PBEsol predicts that a rutile TiO2 supercell (8 formula units) with 4 Al and 4 Ta substituting for Ti atoms (lowest arrangement found, stress-free, space group P-421m, the ideal rutile cell's axes a ≤ b) (remark: the same calculation in r2SCAN+rVV10 missed its lab check; undoped rutile TiO2 comes out much too soft) has a wavenumber of the soft transverse optical phonon polarised along a of 124 cm-1, a soft-mode frequency along the b axis of 124 cm-1, a frequency of the c-polarised soft phonon of 347 cm-1, a fractional soft-mode contribution to ε_ion along a of 0.39, a soft-mode share of the b-axis lattice permittivity of 0.39 and a relative contribution of the soft mode to the lattice dielectric constant along c of 0.76.

PBEsol gives Ba-substituted perovskite SrTiO3 (1 Ba on Sr sites per 4 formula units) ((111) film at -2% biaxial strain, space group Pm, pseudocubic axes a ≤ b ≤ c) (remark: the same calculation in r2SCAN+rVV10 missed its lab check; functionals disagree on how polar it is; for one orientation of the dopants; the cell is polar, so this may be a frozen ferroelectric's response; r2SCAN+rVV10 missed a lab check of how strain shifts anatase's soft mode; omits the quantum motion that keeps real SrTiO3 non-polar) a wavenumber of the soft transverse optical phonon polarised along a of 91 cm-1, a soft-mode frequency along the b axis of 105 cm-1, a frequency of the c-polarised soft phonon of 105 cm-1, a fractional soft-mode contribution to ε_ion along a of 0.53, a soft-mode share of the b-axis lattice permittivity of 0.22 and a relative contribution of the soft mode to the lattice dielectric constant along c of 0.22.

LDA gives SrHfO3 perovskite (2 Ga_Hf + 1 O vacancy per 8 f.u.) (lowest arrangement found, stress-free, space group Amm2, pseudocubic axes a ≤ b ≤ c) (remark: the same calculation in r2SCAN+rVV10 missed its lab check; its symmetry isn't settled) a wavenumber of the soft transverse optical phonon polarised along a of 69 cm-1, a soft-mode frequency along the b axis of 69 cm-1, a frequency of the c-polarised soft phonon of 129 cm-1, a fractional soft-mode contribution to ε_ion along a of 0.16, a soft-mode share of the b-axis lattice permittivity of 0.16 and a relative contribution of the soft mode to the lattice dielectric constant along c of 0.20.

PBEsol gives anatase-structured TiO2 (stress-free, space group I41/amd, the ideal anatase cell's axes a ≤ b) (remark: the same calculation in r2SCAN+rVV10 missed its lab check) a wavenumber of the soft transverse optical phonon polarised along a of 225 cm-1, a soft-mode frequency along the b axis of 225 cm-1, a frequency of the c-polarised soft phonon of 326 cm-1, a fractional soft-mode contribution to ε_ion along a of 0.82, a soft-mode share of the b-axis lattice permittivity of 0.82 and a relative contribution of the soft mode to the lattice dielectric constant along c of 1.

PBEsol predicts that anatase (TiO2)_8 containing 1 substitutional Zr at Ti positions (stress-free, space group P-42m, the ideal anatase cell's axes a ≤ b) (remark: the same calculation in r2SCAN+rVV10 missed its lab check) has a wavenumber of the soft transverse optical phonon polarised along a of 88 cm-1, a soft-mode frequency along the b axis of 88 cm-1, a frequency of the c-polarised soft phonon of 295 cm-1, a fractional soft-mode contribution to ε_ion along a of 0.36, a soft-mode share of the b-axis lattice permittivity of 0.36 and a relative contribution of the soft mode to the lattice dielectric constant along c of 0.46.

LDA gives the Ruddlesden-Popper form of Sr4Ti3O10 ((001) film at +1% biaxial strain, space group Cmce, the ideal Ruddlesden-Popper cell's axes a ≤ b) (remark: the same calculation in r2SCAN+rVV10 missed its lab check; functionals disagree on whether it's polar; one mode may be slightly unstable; r2SCAN+rVV10 missed a lab check of how strain shifts anatase's soft mode) a wavenumber of the soft transverse optical phonon polarised along a of -25 cm-1, a soft-mode frequency along the b axis of -25 cm-1, a frequency of the c-polarised soft phonon of 181 cm-1, a fractional soft-mode contribution to ε_ion along a of 0.77, a soft-mode share of the b-axis lattice permittivity of 0.77 and a relative contribution of the soft mode to the lattice dielectric constant along c of 0.31.

r2SCAN+rVV10 gives (Ga, Sb) co-doped anatase TiO2 (1 Ga_Ti + 1 Sb_Ti in 8 f.u.) (lowest arrangement found, stress-free, space group P-42m, the ideal anatase cell's axes a ≤ b) (remark: this method missed its lab check) a wavenumber of the soft transverse optical phonon polarised along a of 262 cm-1, a soft-mode frequency along the b axis of 262 cm-1, a frequency of the c-polarised soft phonon of 330 cm-1, a fractional soft-mode contribution to ε_ion along a of 0.57, a soft-mode share of the b-axis lattice permittivity of 0.57 and a relative contribution of the soft mode to the lattice dielectric constant along c of 0.34.

LDA predicts that (Al, Ta) co-doped anatase TiO2 (1 Al_Ti + 1 Ta_Ti in 8 f.u.) (lowest arrangement found, stress-free, space group P-42m, the ideal anatase cell's axes a ≤ b) (remark: the same calculation in r2SCAN+rVV10 missed its lab check) has a wavenumber of the soft transverse optical phonon polarised along a of 223 cm-1, a soft-mode frequency along the b axis of 223 cm-1, a frequency of the c-polarised soft phonon of 363 cm-1, a fractional soft-mode contribution to ε_ion along a of 0.29, a soft-mode share of the b-axis lattice permittivity of 0.29 and a relative contribution of the soft mode to the lattice dielectric constant along c of 0.82.

PBEsol gives anatase TiO2 co-doped with 1 N substituting for O and 1 interstitial H per 8 formula units (lowest arrangement found, stress-free, space group Cm, the ideal anatase cell's axes a ≤ b) (remark: the same calculation in r2SCAN+rVV10 missed its lab check) a wavenumber of the soft transverse optical phonon polarised along a of 202 cm-1, a soft-mode frequency along the b axis of 187 cm-1, a frequency of the c-polarised soft phonon of 321 cm-1, a fractional soft-mode contribution to ε_ion along a of 0.16, a soft-mode share of the b-axis lattice permittivity of 0.12 and a relative contribution of the soft mode to the lattice dielectric constant along c of 0.78.

r2SCAN+rVV10 gives a rutile TiO2 supercell (8 formula units) with 1 Al and 1 V substituting for Ti atoms (lowest arrangement found, stress-free, space group P1, the ideal rutile cell's axes a ≤ b) (remark: this method missed its lab check; the cell is polar, so this may be a frozen ferroelectric's response; undoped rutile TiO2 comes out much too soft) a wavenumber of the soft transverse optical phonon polarised along a of 133 cm-1, a soft-mode frequency along the b axis of 97 cm-1, a frequency of the c-polarised soft phonon of 204 cm-1, a fractional soft-mode contribution to ε_ion along a of 0.21, a soft-mode share of the b-axis lattice permittivity of 0.10 and a relative contribution of the soft mode to the lattice dielectric constant along c of 0.32.

LDA predicts that Ruddlesden-Popper Sr2TiO4 with 1 La_Sr + 1 Al_Ti in a supercell of 4 formula units (lowest arrangement found, stress-free, space group Pmm2, the ideal Ruddlesden-Popper cell's axes a ≤ b) (remark: the same calculation in r2SCAN+rVV10 missed its lab check) has a wavenumber of the soft transverse optical phonon polarised along a of 52 cm-1, a soft-mode frequency along the b axis of 52 cm-1, a frequency of the c-polarised soft phonon of 233 cm-1, a fractional soft-mode contribution to ε_ion along a of 0.11, a soft-mode share of the b-axis lattice permittivity of 0.11 and a relative contribution of the soft mode to the lattice dielectric constant along c of 0.35.

r2SCAN+rVV10 gives rutile-type TiO2 with 1 Ca on the Ti sublattice and 2 F on the O sublattice per 8-formula-unit cell (lowest arrangement found, stress-free, space group P1, the ideal rutile cell's axes a ≤ b) (remark: this method missed its lab check; undoped rutile TiO2 comes out much too soft) a wavenumber of the soft transverse optical phonon polarised along a of 144 cm-1, a soft-mode frequency along the b axis of 82 cm-1, a frequency of the c-polarised soft phonon of 134 cm-1, a fractional soft-mode contribution to ε_ion along a of 0.17, a soft-mode share of the b-axis lattice permittivity of 0.12 and a relative contribution of the soft mode to the lattice dielectric constant along c of 0.27.